Computed values

fluorite-type BaF2 by revTPSS => heat of formation -3.87 eV per atom [lab value: formation enthalpy = -1207.1 kJ/mol (298 K)]
cubic CaB6 (Pm-3m, no. 221) by PBE0 => heat of formation -0.43 eV per atom [lab value: formation enthalpy = -28.6 kcal/mol (298 K)]
antifluorite Li2Te (Fm-3m, no. 225) by HSE06, corrected for spin-orbit coupling => heat of formation -1.17 eV per atom [lab value: formation enthalpy = -85 kcal/mol (298 K)]
orthorhombic Na2SiO3 (Cmc21, no. 36) by r2SCANh => heat of formation -2.57 eV per atom [lab value: formation enthalpy = -1554.9 kJ/mol (298 K)]